{"compound": "wurtzite AlN", "system": "nickel substitutional on aluminum, charge +1, spin 1, about C3v symmetry, nucleus: N with 1 Ni at 1.89 Å and 3 Al at 1.90 to 1.94 Å, 1.89 Å from the atom with the most spin, mean of 3 alike", "method": "r2SCAN on HSE06 geometries", "remark": "may be spin-contaminated", "¹⁴N nuclear quadrupole coupling constant [MHz]": 1.79, "atomic spin population (Voronoi partitioning) [electrons]": 0.214}
{"compound": "c-BN", "system": "zinc substitutional on boron, charge 0, spin 1/2, about C3v symmetry, nucleus: N with 4 B at 1.56 to 1.57 Å, 2.38 Å from the atom with the most spin, mean of 3 alike", "method": "r2SCAN on HSE06 geometries", "¹⁴N nuclear quadrupole coupling constant [MHz]": 0.31, "atomic spin population (Voronoi partitioning) [electrons]": 0.049}